Calculated properties

formula & case & method & remark & result \\
\hline
(101) face of α-cristobalite (SiO₂) bearing 4.9 single silanols (≡Si–OH) per square nanometre & reaction O-Sn(tBu)(NMe2)2* + NH3 → O-Sn(tBu)(NH2)(NMe2)* + HNMe2 (co-reactant's ligand exchange; following O-H* + Sn(tBu)(NMe2)3 → O-Sn(tBu)(NMe2)2* + HNMe2; the grafted Sn is bonded to one O of the surface), slab area 1.63 nm² per cell & HSE06-D3(BJ)//r2SCAN+rVV10 with a CCSD(T) cluster correction & r2SCAN+rVV10 missed its lab check on barriers; a lower path may exist & transition-state energy above the adsorbed reactants 1.06 eV; energy of the transition state with respect to the infinitely separated reactants 0.39 eV; reverse activation barrier Ea,r with respect to the adsorbed products 0.79 eV \\
amorphous Si3N4 with 4.3 NH2 and 4.3 NH per nm² & etch step (*N)3Si(OH) + H2O(g) + H2O(g) → (*N)2Si(OH)2 + *NH + H2O(g) (H2O breaking the Si-N back bond, with a second H2O as the proton's relay), at the Si that starts bonded to O at 1.65, N at 1.73, N at 1.78 and N at 1.79 Å, whose 1.78 Å bond breaks, 1.16 nm² cell & RPBE//r2SCAN+rVV10 & r2SCAN+rVV10 missed its lab check on barriers; a higher saddle may lie on the way; its edge-sharing tetrahedra may be unusually reactive; one patch of a glass that a learned potential made; one site of one small amorphous model; the surface is metastable, as it has a lower form & intrinsic activation barrier (referenced to the adsorbed reactants) 1.93 eV; ETS (relative to separated reactants) 1.22 eV; reverse activation barrier with respect to the adsorbed final state 0.77 eV \\
Br/Si(100)-(2×1) with Br-Si-Si-Br dimers & etch step (*Si)2SiBr2 + H2O(g) → (*Si)SiBr2(OH) + *SiH (H2O breaking the Si-Si back bond; once the site has reacted with 1 Br2), supercell cross-section 1.18 nm² & HSE06-D3(BJ)//r2SCAN+rVV10 with a ωB97M-V cluster correction & r2SCAN+rVV10 missed its lab check on barriers; includes the strain of a crowded layer; one ligand starts as a bridge to another atom; other bonds change too & intrinsic activation barrier (referenced to the adsorbed reactants) 0.53 eV; ETS (relative to separated reactants) 0.32 eV; energy barrier for the reverse reaction 1.94 eV; overall reaction barrier, taken as the greatest climb from any state to one after it 0.53 eV \\